Simulation summary

elpasolite F6InKRb2; DFT (PBE); calculated band gap: 5.50 eV
BaCo2O7Sb2 in C2; PBE+U; formation energy: -1.84 eV/atom